Calculated properties

When AlF₃ adsorbed on the Al-terminated (110) surface of γ-TiAl is calculated with detailed balance with unit sticking on r2SCAN+rVV10//rev-vdW-DF2 (remark: the same calculation in rev-vdW-DF2 missed its lab check on binding energies; the slab's lower magnetic state isn't used), the log₁₀ of the desorption rate coefficient in s⁻¹ at 200 °C is -9.0, the log₁₀ of the desorption rate coefficient in s⁻¹ at 300 °C is -4.6 and the log₁₀ of the desorption rate coefficient in s⁻¹ at 400 °C is -1.5.
When BH₂N(CH₃)₂(ads) on W(110) is calculated with detailed balance with unit sticking on optB88-vdW//rev-vdW-DF2 (remark: the same calculation in rev-vdW-DF2 missed its lab check on binding energies), the log₁₀ of the desorption rate coefficient in s⁻¹ at 200 °C is -9.0, the log₁₀ of the desorption rate coefficient in s⁻¹ at 300 °C is -4.3 and the log₁₀ of the desorption rate coefficient in s⁻¹ at 400 °C is -1.0.
When Al(CH₃)₂Cl(ads) on RuAl(100) with Al termination is calculated with detailed balance with unit sticking on rev-vdW-DF2 (remark: this method missed its lab check on binding energies), the log₁₀ of the desorption rate coefficient in s⁻¹ at 200 °C is 0.4, the log₁₀ of the desorption rate coefficient in s⁻¹ at 300 °C is 3.6 and the log₁₀ of the desorption rate coefficient in s⁻¹ at 400 °C is 5.7.
When CH₃C(CH₃)C(CH₃)CH₃(ads) on Ru(0001) is calculated with detailed balance with unit sticking on r2SCAN+rVV10//rev-vdW-DF2 (remark: the same calculation in rev-vdW-DF2 missed its lab check on binding energies), the log₁₀ of the desorption rate coefficient in s⁻¹ at 200 °C is 1.6, the log₁₀ of the desorption rate coefficient in s⁻¹ at 300 °C is 4.6 and the log₁₀ of the desorption rate coefficient in s⁻¹ at 400 °C is 6.6.
When SiH₃N(CH₃)₂(ads) on Mo(321) is calculated with detailed balance with unit sticking on RPBE//rev-vdW-DF2 (remark: the same calculation in rev-vdW-DF2 missed its lab check on binding energies; some starts fell apart, so it may be short-lived), the log₁₀ of the desorption rate coefficient in s⁻¹ at 200 °C is 0.6, the log₁₀ of the desorption rate coefficient in s⁻¹ at 300 °C is 3.8 and the log₁₀ of the desorption rate coefficient in s⁻¹ at 400 °C is 6.0.
We ran detailed balance with unit sticking on r2SCAN+rVV10//rev-vdW-DF2 on Si2H6 adsorbed on Si-terminated hexagonal MoSi2(10-11) (remark: the same calculation in rev-vdW-DF2 missed its lab check on binding energies) and found that its log₁₀ of the desorption rate coefficient in s⁻¹ at 200 °C is 11.5, its log₁₀ of the desorption rate coefficient in s⁻¹ at 300 °C is 12.0 and its log₁₀ of the desorption rate coefficient in s⁻¹ at 400 °C is 12.3.
We ran detailed balance with unit sticking on r2SCAN+rVV10//rev-vdW-DF2 on BH₂OC(CF₃)(CHC(CF₃)(O)) adsorbed on the Ir (211) facet (remark: the same calculation in rev-vdW-DF2 missed its lab check on binding energies; a bond is so stretched that an adsorbate may be little more than its pieces; some starts fell apart, so it may be short-lived) and found that its log₁₀ of the desorption rate coefficient in s⁻¹ at 200 °C is -18.3, its log₁₀ of the desorption rate coefficient in s⁻¹ at 300 °C is -11.9 and its log₁₀ of the desorption rate coefficient in s⁻¹ at 400 °C is -7.5.
We ran detailed balance with unit sticking on RPBE//rev-vdW-DF2 on cyclic C(CHCH₃)CHCHCHCH adsorbed on the Rh(111) surface (remark: the same calculation in rev-vdW-DF2 missed its lab check on binding energies) and found that its log₁₀ of the desorption rate coefficient in s⁻¹ at 200 °C is 2.0, its log₁₀ of the desorption rate coefficient in s⁻¹ at 300 °C is 5.0 and its log₁₀ of the desorption rate coefficient in s⁻¹ at 400 °C is 7.1.
When H₂/NiAl(110) with mixed Al/Ni termination is calculated with detailed balance with unit sticking on optB88-vdW//rev-vdW-DF2 (remark: the same calculation in rev-vdW-DF2 missed its lab check on binding energies), the log₁₀ of the desorption rate coefficient in s⁻¹ at 200 °C is 11.6, the log₁₀ of the desorption rate coefficient in s⁻¹ at 300 °C is 11.6 and the log₁₀ of the desorption rate coefficient in s⁻¹ at 400 °C is 11.5.
We ran detailed balance with unit sticking on r2SCAN+rVV10//rev-vdW-DF2 on cyclo[C(CH2CH3)(SiCl3)CHCHCHCH] adsorbed on Ni/Si-terminated NiSi(010) (axes b < a < c) (remark: the same calculation in rev-vdW-DF2 missed its lab check on binding energies) and found that its log₁₀ of the desorption rate coefficient in s⁻¹ at 200 °C is -6.1, its log₁₀ of the desorption rate coefficient in s⁻¹ at 300 °C is -1.6 and its log₁₀ of the desorption rate coefficient in s⁻¹ at 400 °C is 1.6.
When N(CH₃)₃(ads) on Al₃Ti(110) with Al termination is calculated with detailed balance with unit sticking on r2SCAN+rVV10//rev-vdW-DF2 (remark: the same calculation in rev-vdW-DF2 missed its lab check on binding energies), the log₁₀ of the desorption rate coefficient in s⁻¹ at 200 °C is 5.7, the log₁₀ of the desorption rate coefficient in s⁻¹ at 300 °C is 7.5 and the log₁₀ of the desorption rate coefficient in s⁻¹ at 400 °C is 8.8.
We ran detailed balance with unit sticking on r2SCAN+rVV10//rev-vdW-DF2 on SiH3I adsorbed on Ru/Si-terminated CsCl-type RuSi(110) (remark: the same calculation in rev-vdW-DF2 missed its lab check on binding energies; a pose with a barely broken bond is lower; some starts fell apart, so it may be short-lived) and found that its log₁₀ of the desorption rate coefficient in s⁻¹ at 200 °C is -4.1, its log₁₀ of the desorption rate coefficient in s⁻¹ at 300 °C is -0.5 and its log₁₀ of the desorption rate coefficient in s⁻¹ at 400 °C is 2.0.
When NH3 adsorbed on Si-terminated C49-TiSi2(021) (axes a < c < b) is calculated with detailed balance with unit sticking on rev-vdW-DF2 (remark: this method missed its lab check on binding energies), the log₁₀ of the desorption rate coefficient in s⁻¹ at 200 °C is 9.0, the log₁₀ of the desorption rate coefficient in s⁻¹ at 300 °C is 10.1 and the log₁₀ of the desorption rate coefficient in s⁻¹ at 400 °C is 11.0.
We ran detailed balance with unit sticking on RPBE//rev-vdW-DF2 on AlCpI2 adsorbed on Al/Ir-terminated IrAl(110) (remark: the same calculation in rev-vdW-DF2 missed its lab check on binding energies; some starts fell apart, so it may be short-lived) and found that its log₁₀ of the desorption rate coefficient in s⁻¹ at 200 °C is 2.4, its log₁₀ of the desorption rate coefficient in s⁻¹ at 300 °C is 5.4 and its log₁₀ of the desorption rate coefficient in s⁻¹ at 400 °C is 7.5.
We ran detailed balance with unit sticking on RPBE//rev-vdW-DF2 on CH₃NH₂(ads) on Ni(111) (remark: the same calculation in rev-vdW-DF2 missed its lab check on binding energies) and found that its log₁₀ of the desorption rate coefficient in s⁻¹ at 200 °C is 12.6, its log₁₀ of the desorption rate coefficient in s⁻¹ at 300 °C is 13.2 and its log₁₀ of the desorption rate coefficient in s⁻¹ at 400 °C is 13.7.
When CH₃N(CH₃)CH₂C(CH₃)O adsorbate on Ni-terminated δ-Ni₂Si(100) (lattice axes b < a < c) is calculated with detailed balance with unit sticking on r2SCAN+rVV10//rev-vdW-DF2 (remark: the same calculation in rev-vdW-DF2 missed its lab check on binding energies), the log₁₀ of the desorption rate coefficient in s⁻¹ at 200 °C is -4.2, the log₁₀ of the desorption rate coefficient in s⁻¹ at 300 °C is 0.0 and the log₁₀ of the desorption rate coefficient in s⁻¹ at 400 °C is 2.9.
When SiO adsorbed on Si-terminated MnP-type RhSi(011) (axes b < a < c) is calculated with detailed balance with unit sticking on rev-vdW-DF2 (remark: this method missed its lab check on binding energies), the log₁₀ of the desorption rate coefficient in s⁻¹ at 200 °C is -14.5, the log₁₀ of the desorption rate coefficient in s⁻¹ at 300 °C is -9.1 and the log₁₀ of the desorption rate coefficient in s⁻¹ at 400 °C is -5.3.
When Al(MeCp) adsorbed on Al/Sc-terminated Al3Sc(111) is calculated with detailed balance with unit sticking on r2SCAN+rVV10//rev-vdW-DF2 (remark: the same calculation in rev-vdW-DF2 missed its lab check on binding energies), the log₁₀ of the desorption rate coefficient in s⁻¹ at 200 °C is -6.3, the log₁₀ of the desorption rate coefficient in s⁻¹ at 300 °C is -2.3 and the log₁₀ of the desorption rate coefficient in s⁻¹ at 400 °C is 0.4.